First-principles data

(101)-oriented MgSc₄Al₅ surface (space group No. 123), slab thickness = 9.3 Å by HSEsol -> work function Φ 3.69 eV
FeAl₆Si₂ (space group No. 189), germanium atom occupying a silicon lattice site, 1 out of 6 by r²SCAN -> cell parameter a 6.655 Å, c-axis length 3.578 Å, average bond length at the dopant site (9 nearest neighbors) 2.729 Å, per-atom volume change ΔV/V_0 0.731 %
RuCu₃Al₄ (space group No. 123), neutral copper-on-ruthenium antisite defect, 32-atom supercell by r²SCAN -> average outward movement of the atoms coordinating the defect site 0.017 Å, largest displacement of a host atom 0.019 Å
VW₃Rh₈ (space group No. 12) by HSE (remark: doubtful: it includes the strain energy of another functional's geometry) -> enthalpy of formation -0.26 eV/atom
Au₄GaSnSb₂ (space group No. 139), neutral antimony-on-gold antisite defect (next to 1 Ga, 4 Sb and 1 Sn), 32-atom supercell by GGA-PBEsol -> density of electronic states g(E) within roughly 0.4 eV on either side of the Fermi level 0.425 states/eV per atom
(100)-oriented RbLi₂F₃ surface (space group No. 139), slab thickness = 7.7 Å by optPBE-vdW -> EA 1.69 eV
Ag (silver) (space group No. 225), (311) slab, slab thickness = 8.6 Å by r²SCAN -> density of electronic states g(E) within roughly 0.2 eV on either side of the Fermi level 0.303 states/eV per atom
Sb4SSeTe4, neutral Te vacancy (site 1 of 4) in a sheet, 20-atom cell by revTPSS (remark: doubtful) -> EA 4.30 eV
La3Bi7 (space group Cmmm) by LDA -> density of electronic states g(E) within roughly 0.2 eV on either side of the Fermi level 0.542 states/eV per atom
Fe₅NiB₆ (space group No. 38), neutral vacancy on the iron sublattice (site 1 of 3), 36-atom supercell by PBEsol+DMFT -> largest lasting magnetic moment of any d shell in the paramagnetic regime 0.748 Bohr magnetons, maximum short-time (τ = 0) d-shell moment 1.836 Bohr magnetons
(001)-oriented La₃NiCu₃ surface (space group No. 12), slab thickness = 14.5 Å by SOGGA -> density of electronic states g(E) within roughly 0.2 eV on either side of the Fermi level 0.836 states/eV per atom
MgIn₅Se₈ (space group No. 119), neutral vacancy on the indium sublattice (4-fold site), 28-atom supercell by OFR2 -> density of electronic states g(E) within roughly 0.4 eV on either side of the Fermi level 0.563 states/eV per atom